Calculated properties

[BEEF-vdW] Pb2Si5Ge3O18 (Pm) (remark: doubtful: it includes the strain energy of another functional's geometry): energy of mixing from PbSi4O9 and PbGe4O9 in the P-6c2 structure = 22.02 meV/atom